Simulation summary

compound & case & theory & remark & transition-state energy relative to the gas-phase reactant [eV] \\
\hline
reaction Ru(PhEt)(chd)* → Ru(chd)* + PhEt* on Ru(0001) precovered with 5.0 H per nm² & 1.59 nm² cell, PhEt: ethylbenzene, chd: 1,3-cyclohexadiene & rev-vdW-DF2 & this method missed its lab check on clean surfaces' barriers; the search may have missed a lower arrangement of the layer; the path may rise further; any barrier to entering the layer is left out; only an estimate, as no saddle converged & -0.89 \\
Si2H6* → 2 SiH3* on N(CH3)2-precovered Mo(110) (4.5 N(CH3)2/nm²) & 1.12 nm² surface supercell & optB88-vdW//rev-vdW-DF2 & the same calculation in rev-vdW-DF2 missed its lab check on clean surfaces' barriers; only an estimate, as no saddle converged & 0.56 \\
reaction Rh(cod)(Cp)* → Rh(Cp)* + cod* on Rh(111) precovered with 3.8 NH per nm² & 1.57 nm² cell, cod: 1,5-cyclooctadiene & RPBE//rev-vdW-DF2 & DFT didn't follow the whole path & 3.00 \\
POF3* → PF3* + O* over Ir(111) with a PF3 precoverage of 2.9 per nm² & 1.03 nm² surface supercell & RPBE//rev-vdW-DF2 & any barrier to entering the layer is left out & 0.64 \\
the reaction Ti(C6H6)2* → Ti(cyclo[CCHCHCHCHCH])(C6H6)* + H* on Si-terminated C49-TiSi2(021) (axes a < c < b) & - & RPBE//rev-vdW-DF2 & - & 1.23 \\